Simulation summary

the gas-phase reaction CoCp(CO)2 + Si(NH2)4 → Co(NH2)(CO)2 + Si(NH2)3(cyclo[CHCHCHCHCH]) (second reactant: a molecular model of an amino group; surface modeled: silicon nitride) was studied in ωB97X-D3(BJ) (remark: a ground state's spin is unsure), where its Co-N distance (new bond in the first product) equals 1.84 Å, its Co-N Mayer bond order (new bond in the first product) equals 0.86 and its Hirshfeld charge on the Co in the first product equals 0.18 e.